Computed values

crystal	space group	case	theory	result
RbHgSbSe3	P21/c	-	r2SCAN+rVV10	net magnetization 0.00 μB/atom
RbCdGeAs2	P-1, triclinic	-	DFT-r2SCAN	ρ 4.96 g/cm³; decomposition energy (negative if stable) -29 meV per atom; cohesive energy per atom 2.69 eV per atom
Sn16O31S (110)	Fmm2, orthorhombic	-	DFT-r2SCAN	surface energy per unit area 1.62 J m⁻²
TaNiSi	Pnma, orthorhombic	-	r2SCAN+rVV10	mean formation energy of a set of vacancies 2.09 eV
orthorhombic Mo9Se11 (010)	-	slab: large	DFT-r2SCAN	r²SCAN adsorption energy of H 0.05 eV; r²SCAN adsorption energy of S 0.05 eV; r2SCAN adsorption energy of H relative to that of S 0.00 eV
Mg2TiIr3 (11-22)	P-3m1, trigonal	-	DFT-r2SCAN	workfunction 4.05 eV
C5H4O3N2S2	P-1	-	r2SCAN+rVV10	shear modulus μ 10 GPa; E-modulus 27 GPa
CoAl4 (010)	Imma, orthorhombic	non-spin-polarized	DFT-r2SCAN	surface energy per unit area 1.46 J m⁻²
RaAg2GeS4	I-42m, tetragonal	-	an optimally tuned hybrid (PBE-based)	tuned fraction of short-range exact exchange 28.8 %; Wannier spread Ω of the orbital used for tuning 2.51 Å²
Hg5Ga2Se8	I-4m2, tetragonal	-	r2SCAN+rVV10	formation enthalpy -0.39 eV per atom
zircon-type YAsO4	I41/amd	-	DFT-HSE06	calculated smallest valence-to-conduction band separation at the same k-point 6.14 eV; calculated E_gap with SO coupling 6.14 eV
NiSbS3	C2/m, monoclinic	-	DFT-r2SCAN	site magnetic moment (max.) 1.35 μ_B; magnetic polarization J 0.00 T; energy by which FM order is favored over the best competing order -27 meV per magnetic atom